First-principles data

| Compound | System | Functional | Remark | net Co deposition per ALD cycle at 100 °C [atoms/nm²] | net Si deposition per ALD cycle at 100 °C [atoms/nm²] |
|---|---|---|---|---|---|
| thermal ALD of CoSi2 on Si-terminated CoSi2(111) from Co2(CO)8, then SiH2Cl2 | doses: 10 Pa for 2 s then 100 Pa for 10 s, with 5 s purges | a mean-field microkinetic model on rev-vdW-DF2 (worse than guessing on published processes) | this model missed its lab check; growth from the precursor alone may be false; the model has no sink for the precursor's carbon, so any that stays limits growth; some by-products' volatility is assumed; no growth of CoSi2, with solid SiC favoured; that may be false, as this functional puts deposition too far uphill | 0.00 | 0.00 |